When tetragonal AsB2Fe5 (I4/mcm) is calculated with r2SCAN, the electrons per atom (filled shells, As 4p) is 3.9 and the band centre from the Fermi level (filled shells, As 4p) is -5.54 eV. When orthorhombic lanthanum gallium germanide La6Ga2Ge (Immm) is calculated with r2SCAN, the electrons per atom (filled shells, Ga 4p) is 2.1, the band centre from the Fermi level (filled shells, Ga 4p) is -1.23 eV, the electrons per atom (filled shells, Ge 4s) is 1.4, the band centre from the Fermi level (filled shells, Ge 4s) is -7.93 eV, the electrons per atom (filled shells, Ge 4p) is 3.0 and the band centre from the Fermi level (filled shells, Ge 4p) is -1.83 eV.